Relaxed structures from a DFT study of these cases:
- an O vacancy with added H near the interface of amorphous HfO2 on amorphous InGaZnO4
- an O vacancy near the interface of amorphous HfO2 on amorphous InGaZnO4

They can include metastable forms and reference structures, such as a clean host or a free molecule. Learned potentials proposed many of the starting structures, and made any amorphous part.

A periodic cell (Ga20HHf40In20O159Zn20, charge +1), relaxed in r2SCAN:
260
Lattice="11 0 0 0 11 0 0 0 26.3517" pbc="T T T"
O 2.568 3.478 0.033
O 7.834 1.037 0.086
O 6.039 8.341 0.088
In 1.71 9.262 0.167
O 5.142 0.021 0.453
O 4.305 5.701 0.493
O 3.407 8.231 0.677
H 3.025 3.024 0.786
O 10.016 5.67 0.765
In 9.544 2.237 0.867
Ga 1.034 4.376 0.897
Zn 5.348 1.927 1
O 0.186 7.906 1.034
O 7.598 9.745 1.51
Zn 6.986 7.53 1.618
O 7.117 5.418 1.741
In 4.815 9.488 1.791
In 9.681 9.514 1.85
O 0.759 10.18 1.85
In 1.811 0.949 1.985
O 0.772 2.818 2.024
Zn 7.343 0.567 2.094
O 3.638 2.038 2.132
Ga 0.651 6.465 2.124
Ga 8.927 5.515 2.278
In 3.674 6.471 2.315
O 8.749 7.512 2.404
O 6.584 2.343 2.458
O 9.327 0.752 2.591
O 9.192 3.613 2.614
O 5.369 7.699 2.792
Zn 6.169 4.17 2.938
O 3.137 10.284 2.873
O 1.924 7.494 3.031
O 5.865 10.732 3.371
O 4.432 4.759 3.525
O 10.468 5.87 3.522
Ga 1.549 9.287 3.484
Zn 3.169 3.195 3.561
Zn 4.246 0.694 3.702
In 0.1 3.815 3.788
Zn 8.164 2.485 3.909
O 10.49 9.259 3.918
O 1.205 0.921 4.109
In 10.226 0.378 4.547
In 9.229 7.583 4.516
O 7.717 6.015 4.551
O 1.955 4.139 4.664
In 5.888 7.283 4.777
Ga 6.883 10.401 4.843
O 3.744 6.945 4.882
O 6.752 3.351 5.011
O 7.408 8.702 5.033
O 8.187 0.73 5.197
O 3.745 1.817 5.197
O 10.105 2.717 5.208
O 2.03 9.424 5.327
In 3.627 5.01 5.621
Ga 7.268 4.861 5.909
In 1.993 0.648 6.034
Zn 5.427 2.216 6.001
Ga 3.041 8.096 6.104
O 5.937 0.167 6.252
O 5.654 5.7 6.318
O 9.963 7.519 6.475
O 10.97 10.758 6.46
O 4.799 8.533 6.687
Zn 0.409 8.814 6.764
Ga 10.619 3.105 6.941
Ga 7.74 1.042 7.069
O 8.331 4.93 7.411
O 1.876 7.463 7.357
Ga 4.891 10.21 7.44
O 0.071 4.801 7.47
O 0.996 1.959 7.567
O 3.278 4.545 7.593
Ga 9.756 6.13 7.616
O 3.122 10.731 7.617
O 6.45 2.303 7.66
O 9.186 2.204 7.769
Zn 5.567 7.034 7.752
O 8.448 10.622 8.008
Zn 1.729 5.66 8.128
In 10.393 0.416 8.41
O 7.217 7.314 8.691
O 0.593 9.555 8.804
In 7.787 3.501 8.93
O 5.753 10.479 9.001
Zn 2.002 2.324 9.142
Ga 2.373 10.038 9.214
Ga 4.199 4.576 9.282
O 4.512 6.487 9.26
O 10.262 6.72 9.342
In 7.556 9.247 9.252
Zn 5.485 1.438 9.433
O 3.921 2.713 9.532
O 6.089 4.513 10.014
O 3.639 8.953 9.972
O 2.397 5.44 10.109
Ga 10.893 8.387 10.081
O 2.134 0.51 10.233
O 7.165 1.986 10.265
O 10.093 0.947 10.378
Ga 3.153 7.188 10.541
O 9.008 4.006 10.592
In 6.331 6.637 10.561
O 9.264 9.085 10.597
Ga 9.624 5.73 10.787
O 1.34 2.796 10.931
O 1.396 7.944 11.068
O 6.466 8.82 11.067
Ga 4.896 9.876 11.11
O 5.033 0.701 11.287
In 8.319 0.685 11.353
Zn 0.643 0.635 11.542
In 3.368 1.875 11.558
Ga 1.697 4.448 11.639
O 8.178 6.479 11.621
Zn 6.757 3.369 11.703
O 10.994 5.249 11.908
O 4.539 6.781 11.877
O 3.488 3.954 12.129
In 9.858 3.262 12.451
O 0.273 9.97 12.543
In 8.579 8.481 12.554
O 4.207 9.437 12.78
O 7.923 2.195 12.877
Ga 4.458 5.259 12.884
Ga 1.053 8.349 12.961
O 8.044 10.53 13.008
O 6.183 4.56 13.14
O 10.769 1.574 13.173
O 2.622 1.031 13.303
O 2.006 6.709 13.438
O 10.383 7.512 13.363
Zn 5.505 8.283 13.485
O 1.158 3.933 13.585
Zn 7.75 5.823 13.721
O 7.206 7.656 13.839
Zn 10.282 10.739 13.946
O 9.374 4.63 13.983
Hf 0.214 5.747 14.129
Zn 3.261 10.348 14.151
Hf 1.421 2.138 14.459
Hf 7.412 0.981 14.611
O 4.25 5.533 14.714
O 1.84 8.873 14.733
O 5.646 2.268 15.051
Hf 2.982 7.151 15.262
O 4.704 8.233 15.32
Hf 5.663 4.247 15.389
O 8.964 10.892 15.368
O 0.662 0.327 15.505
O 8.42 2.368 15.712
O 7.333 5.22 15.681
O 6.089 10.841 15.719
O 2.869 2.629 15.838
O 1.638 5.674 15.821
O 0.078 2.801 15.924
O 10.189 6.025 15.916
O 3.34 10.753 16.055
Hf 9.182 4.276 16.19
Hf 4.523 1.275 16.514
Hf 9.989 1.161 16.565
Hf 1.296 9.746 16.708
Hf 5.843 9.047 16.769
O 7.509 8.03 16.929
O 2.396 7.864 17.132
O 10.8 8.264 17.13
O 5.373 4.27 17.323
Hf 0.594 6.417 17.442
Hf 1.759 3.352 17.477
O 10.877 4.34 17.654
O 10.478 10.61 17.809
O 5.083 7.41 17.902
O 5.853 1.471 18.035
O 8.3 4.609 17.961
Hf 6.747 6.112 18.129
Hf 9.034 8.744 18.135
O 9.319 1.97 18.302
O 3.467 2.273 18.257
O 2.242 10.262 18.35
O 5.091 9.923 18.514
O 7.946 10.39 18.543
O 2.107 5.141 18.552
O 1.021 1.986 18.666
Hf 3.541 8.496 18.995
Hf 5.22 3.216 19.141
O 8.117 7.177 19.204
Hf 9.813 3.763 19.296
O 10.578 6.13 19.322
Hf 9.662 0.402 19.64
Hf 6.303 0.247 19.732
Hf 2.556 0.84 19.669
O 5.819 5.296 19.679
O 1.661 7.764 19.68
O 9.979 8.971 19.965
O 6.835 2.508 20.174
O 4.554 1.26 20.374
Hf 1.371 5.753 20.365
O 8.624 4.763 20.538
O 0.51 0.174 20.623
O 2.986 9.916 20.611
O 0.412 4.021 20.73
O 4.261 7.594 20.655
O 9.678 2.189 20.77
O 4.147 3.815 20.773
O 8.089 0.161 20.91
Hf 9.25 6.661 20.918
Hf 0.801 9.116 21.019
O 2.27 1.985 21.383
O 5.966 9.909 21.438
Hf 4.659 5.702 21.547
O 0.151 7.024 21.747
Hf 7.543 3.526 21.753
Hf 0.38 2.217 21.855
O 7.899 7.808 21.864
O 2.541 5.915 21.976
Hf 4.17 9.203 22.241
Hf 4.127 2.311 22.301
O 6.489 5.188 22.264
Hf 7.875 9.772 22.384
O 2.079 8.668 22.59
O 10.037 9.567 22.572
O 4.002 0.206 22.845
O 6.16 2.405 22.884
O 8.931 5.599 22.881
O 5.067 7.35 23.108
O 4.165 4.268 23.192
O 8.706 2.889 23.292
Hf 1.524 6.949 23.438
O 0.606 0.804 23.474
O 0.412 3.371 23.525
Hf 7.181 6.719 23.522
O 8.472 0.116 24.013
O 7.211 8.765 24.096
O 3.237 2.136 24.302
Hf 9.752 4.394 24.349
Hf 10.366 10.415 24.36
O 0.035 6.062 24.549
O 3.916 9.236 24.529
O 6.082 0.302 24.569
Hf 7.309 1.96 24.592
O 2.921 6.261 24.71
O 0.577 8.655 24.836
Hf 4.086 0.219 24.864
O 5.819 5.738 24.918
Hf 1.199 2.023 25.009
Hf 4.18 4.339 25.143
O 8.334 6.373 25.233
Hf 4.514 7.394 25.357
O 5.628 2.994 25.725
O 8.366 3.541 25.692
Hf 10.044 7.275 25.809
Hf 7.225 10.009 25.781
O 10.716 0.89 25.91
O 9.266 9.269 25.893
O 10.997 3.49 25.959
O 2.32 0.363 26.099
Zn 7.075 4.941 26.225

A periodic cell (Ga20HHf40In20O159Zn20, charge +1), relaxed in r2SCAN:
260
Lattice="11 0 0 0 11 0 0 0 26.3517" pbc="T T T"
O 7.79 1.041 0.065
O 6.035 8.361 0.116
In 1.707 9.315 0.159
O 5.178 0.022 0.436
O 4.292 5.704 0.511
O 3.412 8.288 0.705
In 9.418 2.244 0.805
Ga 1.121 4.474 0.758
O 10.023 5.764 0.799
Zn 5.313 1.955 0.975
O 0.178 7.986 1.033
O 7.599 9.765 1.542
Zn 7.002 7.594 1.646
O 7.123 5.458 1.755
In 4.81 9.569 1.835
In 9.694 9.567 1.843
O 0.784 10.245 1.874
In 1.911 0.974 2.001
Zn 7.307 0.582 2.092
Ga 0.634 6.499 2.072
O 3.785 1.944 2.241
O 1.227 3.065 2.157
Ga 8.93 5.545 2.294
In 3.662 6.617 2.261
O 6.679 2.419 2.357
O 8.766 7.535 2.439
O 9.318 0.808 2.592
O 9.251 3.619 2.587
Zn 3.049 3.591 2.831
O 5.376 7.769 2.826
Zn 6.154 4.187 2.893
O 1.894 7.517 3.045
O 3.149 10.302 2.967
O 4.395 4.803 3.431
O 5.852 10.833 3.407
O 10.522 5.863 3.531
Ga 1.54 9.311 3.49
Zn 4.215 0.801 3.819
In 0.072 3.813 3.763
Zn 8.136 2.484 3.862
O 10.489 9.296 3.915
O 1.201 0.97 4.144
O 7.755 6.013 4.538
In 9.247 7.61 4.524
In 10.227 0.4 4.551
O 2.067 3.912 4.739
In 5.907 7.311 4.793
Ga 6.889 10.424 4.841
O 3.743 6.876 4.889
H 2.302 3.006 5.041
O 6.702 3.351 4.993
O 7.425 8.726 5.032
O 8.194 0.752 5.203
O 10.117 2.752 5.219
O 3.673 1.771 5.408
O 2.006 9.371 5.352
In 3.814 4.921 5.577
Ga 7.322 4.839 5.882
In 1.976 0.538 6.079
Zn 5.395 2.198 6.072
Ga 3.038 8.036 6.102
O 5.954 0.15 6.279
O 5.724 5.707 6.302
O 9.977 7.497 6.477
O 10.949 10.73 6.471
O 4.811 8.5 6.656
Zn 0.417 8.785 6.788
Ga 10.617 3.082 6.969
Ga 7.745 1.02 7.081
O 0.111 4.782 7.449
O 8.368 4.892 7.397
O 1.892 7.434 7.381
Ga 4.897 10.171 7.442
O 3.349 4.519 7.544
O 0.991 1.927 7.581
Ga 9.787 6.101 7.613
O 3.121 10.643 7.648
O 6.469 2.292 7.677
O 9.191 2.178 7.783
Zn 5.574 7.018 7.76
O 8.45 10.6 8.02
Zn 1.784 5.615 8.092
In 10.392 0.387 8.43
O 7.219 7.29 8.698
O 0.593 9.523 8.812
In 7.794 3.483 8.943
O 5.756 10.444 9.005
Zn 2.01 2.269 9.152
Ga 2.376 9.981 9.248
Ga 4.218 4.537 9.273
O 4.518 6.452 9.251
O 10.262 6.69 9.342
In 7.561 9.222 9.264
Zn 5.493 1.4 9.445
O 3.927 2.678 9.527
O 6.097 4.486 10.011
O 3.654 8.908 9.993
O 2.407 5.393 10.086
Ga 10.894 8.35 10.087
O 2.139 0.467 10.248
O 7.167 1.962 10.278
O 10.094 0.92 10.394
Ga 3.156 7.143 10.539
O 9.028 3.977 10.589
In 6.332 6.611 10.57
O 9.269 9.054 10.602
Ga 9.631 5.703 10.791
O 1.349 2.756 10.936
O 1.402 7.916 11.067
O 6.476 8.794 11.078
Ga 4.902 9.84 11.129
O 5.035 0.668 11.294
In 8.321 0.662 11.371
Zn 0.647 0.609 11.558
In 3.373 1.845 11.568
Ga 1.7 4.413 11.631
O 8.182 6.448 11.623
Zn 6.747 3.335 11.716
O 0.008 5.226 11.904
O 4.536 6.747 11.869
O 3.493 3.928 12.124
In 9.859 3.239 12.46
In 8.587 8.455 12.562
O 0.269 9.946 12.556
O 4.216 9.41 12.8
O 7.923 2.173 12.889
Ga 4.453 5.236 12.89
Ga 1.056 8.327 12.968
O 8.059 10.506 13.026
O 6.178 4.537 13.138
O 10.77 1.553 13.181
O 2.621 1.006 13.31
O 2.011 6.692 13.447
O 10.389 7.483 13.357
Zn 5.517 8.271 13.517
O 1.166 3.91 13.583
Zn 7.752 5.793 13.716
O 7.213 7.628 13.84
O 9.382 4.611 13.982
Zn 10.276 10.722 13.96
Hf 0.223 5.723 14.132
Zn 3.263 10.326 14.164
Hf 1.423 2.118 14.468
Hf 7.414 0.972 14.632
O 4.251 5.523 14.716
O 1.838 8.858 14.739
O 5.646 2.261 15.064
Hf 2.98 7.138 15.274
O 4.701 8.22 15.337
Hf 5.66 4.239 15.402
O 8.966 10.89 15.39
O 0.658 0.32 15.516
O 8.42 2.362 15.726
O 7.337 5.202 15.668
O 6.085 10.833 15.725
O 2.871 2.624 15.837
O 1.64 5.656 15.834
O 0.081 2.801 15.926
O 10.191 6.019 15.911
O 3.337 10.742 16.061
Hf 9.177 4.275 16.199
Hf 4.512 1.27 16.522
Hf 9.992 1.166 16.584
Hf 1.287 9.738 16.717
Hf 5.834 9.046 16.787
O 7.503 8.038 16.935
O 2.386 7.858 17.14
O 10.788 8.263 17.137
O 5.37 4.281 17.334
Hf 0.584 6.415 17.45
Hf 1.753 3.36 17.474
O 10.868 4.341 17.659
O 10.464 10.609 17.828
O 5.075 7.41 17.918
O 5.837 1.475 18.039
O 8.294 4.623 17.966
Hf 9.024 8.757 18.144
Hf 6.733 6.114 18.155
O 9.313 1.984 18.316
O 3.452 2.28 18.258
O 2.228 10.268 18.352
O 5.078 9.926 18.523
O 2.092 5.145 18.563
O 7.933 10.4 18.556
O 1.006 1.989 18.652
Hf 3.527 8.499 19.006
Hf 5.2 3.22 19.15
O 8.101 7.189 19.214
Hf 9.811 3.781 19.313
O 10.568 6.128 19.327
Hf 6.287 0.253 19.743
Hf 9.649 0.42 19.654
Hf 2.53 0.848 19.675
O 5.813 5.294 19.7
O 1.643 7.772 19.684
O 9.961 8.957 19.98
O 6.819 2.514 20.173
O 4.531 1.273 20.373
Hf 1.362 5.766 20.378
O 8.613 4.782 20.545
O 0.496 0.18 20.623
O 2.973 9.921 20.608
O 4.24 7.59 20.659
O 9.673 2.205 20.788
O 4.12 3.829 20.776
O 0.398 4.041 20.758
O 8.076 0.178 20.92
Hf 9.24 6.687 20.923
Hf 0.784 9.126 21.027
O 2.237 1.999 21.384
O 5.957 9.915 21.434
Hf 4.636 5.703 21.57
Hf 7.523 3.545 21.747
O 0.137 7.041 21.754
Hf 0.359 2.242 21.901
O 7.888 7.827 21.874
O 2.521 5.933 21.997
Hf 4.156 9.212 22.241
Hf 4.095 2.319 22.304
O 6.473 5.198 22.282
Hf 7.866 9.792 22.394
O 2.063 8.688 22.594
O 10.025 9.59 22.577
O 3.995 0.2 22.829
O 6.132 2.416 22.865
O 8.922 5.623 22.888
O 5.059 7.372 23.108
O 4.127 4.274 23.202
O 8.672 2.922 23.299
O 0.599 0.843 23.492
Hf 7.169 6.734 23.53
Hf 1.506 6.975 23.452
O 0.362 3.403 23.586
O 8.461 0.148 24.005
O 7.197 8.78 24.108
O 3.227 2.095 24.269
Hf 9.7 4.435 24.376
Hf 10.356 10.469 24.361
O 6.066 0.305 24.54
O 3.897 9.251 24.534
Hf 7.254 1.989 24.57
O 0.03 6.076 24.583
O 2.909 6.343 24.725
O 0.56 8.694 24.838
Hf 4.076 0.238 24.851
O 5.809 5.791 24.927
Hf 1.201 2.104 25.066
Hf 4.088 4.332 25.166
O 8.344 6.383 25.235
Hf 4.521 7.419 25.348
O 5.582 2.998 25.703
O 8.281 3.578 25.683
Hf 10.032 7.33 25.805
Hf 7.193 10.025 25.784
O 10.719 0.907 25.937
O 9.244 9.311 25.904
O 2.342 0.4 26.144
O 10.87 3.47 26.094
O 2.395 3.634 26.06
Zn 7.011 4.983 26.236

A periodic cell (Ga20HHf40In20O159Zn20, charge +2, net moment 1 μB), relaxed in r2SCAN:
260
Lattice="11 0 0 0 11 0 0 0 26.3517" pbc="T T T"
O 7.816 0.935 0.034
O 6.046 8.317 0.123
In 1.765 9.351 0.177
O 4.435 5.556 0.353
O 5.205 10.985 0.457
Ga 1.029 4.309 0.683
O 3.377 8.156 0.68
In 9.32 2.259 0.798
Zn 5.307 1.936 0.952
O 0.11 5.836 0.968
O 0.054 8.268 1.125
O 7.717 9.652 1.543
Zn 7.104 7.579 1.637
In 9.783 9.904 1.717
O 7.049 5.408 1.821
In 4.778 9.458 1.777
O 0.859 10.419 1.842
In 2.006 1.109 1.875
Zn 7.232 0.493 2.025
In 3.689 6.372 2.071
O 1.197 3.146 2.165
O 3.831 2.051 2.27
O 6.766 2.404 2.255
Ga 0.132 6.977 2.448
O 8.954 7.266 2.368
O 9.287 0.931 2.568
O 9.29 3.726 2.684
Ga 8.625 5.465 2.84
O 5.344 7.657 2.752
Zn 6.045 4.048 2.913
O 3.214 10.338 2.897
Zn 3.023 3.524 3.192
O 1.695 7.793 3.174
O 5.887 10.78 3.359
O 4.458 4.841 3.567
Ga 1.526 9.745 3.613
Zn 4.261 0.766 3.786
Zn 8.149 2.441 3.825
In 0.133 3.94 3.869
O 10.506 5.964 3.871
H 2.156 7.367 3.943
O 10.329 9.413 3.853
O 1.244 0.702 4.098
O 7.799 5.979 4.516
In 10.206 0.482 4.618
In 9.163 7.758 4.618
O 1.99 4.042 4.737
In 5.658 7.316 4.755
Ga 6.868 10.409 4.843
O 3.459 6.94 4.942
O 6.734 3.331 4.954
O 7.277 8.66 4.973
O 8.167 0.739 5.192
O 10.199 2.682 5.211
O 3.729 1.715 5.361
O 1.988 9.449 5.446
In 3.602 4.946 5.645
Ga 7.238 4.842 5.87
In 2.002 0.682 6.131
Zn 5.395 2.209 6.053
O 5.643 5.76 6.221
O 5.968 0.132 6.289
Ga 2.965 8.116 6.266
O 10.95 10.822 6.507
O 9.891 7.627 6.558
O 4.777 8.504 6.67
Zn 0.37 8.88 6.872
Ga 10.63 3.123 6.967
Ga 7.732 1.041 7.084
O 0.041 4.845 7.444
O 8.292 4.949 7.374
O 1.815 7.509 7.526
Ga 4.889 10.189 7.459
O 0.999 1.994 7.622
O 3.277 4.583 7.634
Ga 9.71 6.165 7.628
O 6.459 2.324 7.65
O 3.124 10.682 7.678
O 9.18 2.227 7.761
Zn 5.587 7.011 7.758
O 8.456 10.634 8.023
Zn 1.699 5.659 8.188
In 10.378 0.462 8.468
O 7.236 7.305 8.68
In 7.782 3.518 8.93
O 0.569 9.607 8.857
O 5.764 10.469 9.01
Zn 2.009 2.328 9.196
Ga 4.193 4.576 9.322
O 4.527 6.49 9.266
In 7.566 9.241 9.256
Ga 2.368 10.024 9.277
Zn 5.483 1.429 9.449
O 10.26 6.724 9.352
O 3.93 2.706 9.549
O 6.091 4.513 10.025
O 3.654 8.943 9.995
O 2.413 5.432 10.143
Ga 10.885 8.392 10.101
O 2.142 0.509 10.276
O 7.168 1.986 10.25
O 10.08 0.99 10.428
O 9.012 4.01 10.576
In 6.341 6.636 10.57
Ga 3.161 7.186 10.559
O 9.257 9.095 10.607
Ga 9.63 5.729 10.798
O 1.341 2.794 10.968
O 1.399 7.949 11.068
O 6.477 8.808 11.068
Ga 4.912 9.866 11.125
O 5.056 0.691 11.304
In 8.289 0.673 11.361
Zn 0.643 0.627 11.572
In 3.387 1.86 11.587
O 8.183 6.478 11.625
Zn 6.762 3.364 11.705
Ga 1.71 4.441 11.68
O 10.993 5.231 11.915
O 4.55 6.772 11.886
O 3.512 3.937 12.135
In 9.859 3.241 12.431
O 0.252 9.949 12.544
In 8.579 8.475 12.565
O 4.216 9.422 12.785
O 7.918 2.187 12.873
Ga 4.475 5.248 12.887
Ga 1.048 8.333 12.965
O 8.026 10.519 13.015
O 6.202 4.556 13.149
O 10.759 1.562 13.192
O 2.613 1.003 13.309
O 2.003 6.685 13.425
O 10.38 7.495 13.363
Zn 5.509 8.262 13.487
O 1.171 3.923 13.591
Zn 7.766 5.816 13.74
O 7.21 7.642 13.848
O 9.373 4.604 13.985
Zn 10.273 10.721 13.953
Hf 0.204 5.73 14.13
Zn 3.262 10.322 14.151
Hf 1.411 2.121 14.455
Hf 7.406 0.964 14.608
O 4.252 5.507 14.716
O 1.839 8.85 14.724
O 5.642 2.249 15.031
Hf 2.982 7.121 15.249
O 4.697 8.209 15.31
Hf 5.672 4.225 15.375
O 8.956 10.871 15.375
O 0.654 0.304 15.509
O 8.415 2.35 15.714
O 7.332 5.216 15.712
O 6.077 10.822 15.703
O 2.866 2.607 15.826
O 1.632 5.653 15.812
O 0.073 2.779 15.918
O 10.182 6.008 15.917
O 3.333 10.723 16.053
Hf 9.187 4.251 16.196
Hf 4.511 1.254 16.489
Hf 9.985 1.142 16.564
Hf 1.298 9.72 16.693
Hf 5.837 9.028 16.75
O 7.514 8.037 16.901
O 2.4 7.837 17.119
O 10.806 8.246 17.117
O 5.361 4.243 17.305
Hf 0.601 6.398 17.434
Hf 1.756 3.327 17.463
O 10.882 4.318 17.64
O 10.46 10.586 17.823
O 5.089 7.382 17.885
O 5.839 1.44 18.008
O 8.309 4.585 17.976
Hf 6.751 6.085 18.093
Hf 9.036 8.737 18.107
O 3.457 2.243 18.239
O 9.327 1.976 18.299
O 2.236 10.227 18.341
O 2.116 5.111 18.534
O 5.092 9.893 18.507
O 7.951 10.383 18.545
O 1.014 1.952 18.647
Hf 3.542 8.463 18.974
Hf 5.209 3.189 19.104
O 8.123 7.149 19.154
Hf 9.823 3.783 19.299
O 10.593 6.074 19.311
Hf 9.645 0.421 19.623
Hf 2.538 0.812 19.642
Hf 6.293 0.222 19.708
O 5.844 5.258 19.661
O 1.665 7.725 19.662
O 9.975 8.834 19.966
O 6.83 2.465 20.124
O 4.538 1.232 20.348
Hf 1.394 5.719 20.352
O 0.474 0.139 20.606
O 8.659 4.777 20.582
O 4.27 7.567 20.637
O 2.97 9.881 20.598
O 4.139 3.799 20.734
O 0.436 3.99 20.733
O 9.65 2.199 20.779
O 8.091 0.135 20.904
Hf 9.269 6.716 20.868
Hf 0.801 9.079 21.006
O 2.248 1.951 21.358
O 5.961 9.888 21.422
Hf 4.696 5.673 21.518
Hf 7.533 3.486 21.688
O 0.178 6.983 21.734
O 7.86 7.79 21.823
Hf 0.364 2.206 21.853
O 2.572 5.884 21.96
Hf 4.105 2.284 22.247
O 6.529 5.167 22.249
Hf 4.161 9.175 22.211
Hf 7.853 9.746 22.355
O 2.079 8.641 22.589
O 10.045 9.495 22.551
O 4.003 0.168 22.811
O 6.149 2.337 22.821
O 8.975 5.674 22.925
O 4.191 4.236 23.146
O 5.078 7.339 23.091
O 8.656 2.923 23.285
O 0.604 0.783 23.449
Hf 1.551 6.9 23.409
Hf 7.263 6.675 23.522
O 0.35 3.348 23.552
O 8.49 0.113 23.942
O 7.241 8.69 24.099
O 3.216 2.09 24.223
Hf 9.689 4.409 24.346
Hf 10.353 10.392 24.311
O 6.111 0.196 24.506
Hf 7.252 1.926 24.527
O 3.934 9.228 24.546
O 0.108 5.992 24.578
O 2.972 6.269 24.682
Hf 4.127 0.224 24.812
O 5.955 5.763 24.869
O 0.63 8.61 24.873
Hf 1.167 2.024 24.993
Hf 4.077 4.22 25.094
Hf 4.583 7.349 25.243
O 8.567 6.261 25.4
O 5.54 2.843 25.612
O 8.225 3.53 25.68
Hf 7.235 9.93 25.75
O 9.269 9.233 25.796
O 10.737 0.807 25.923
Hf 10.236 7.294 25.853
O 10.759 3.381 26.044
O 2.337 3.602 26
O 2.399 0.411 26.107
Zn 7.043 4.993 26.292
